First-principles data

crystal, system, theory, Pd IAO atomic charge [e], intrinsic atomic orbital charge on the ethylenediaminetetraacetate ligand [e]
Pd(C10H12N2O8)²⁻ (aq), "square planar, singlet, ligand bound by 2 amine N and 2 carboxyl O; ligand, in any protonation state: ethylenediaminetetraacetate", ωB97M-V/SMD//B3LYP-D4 with no outer waters, 0.88, -2.88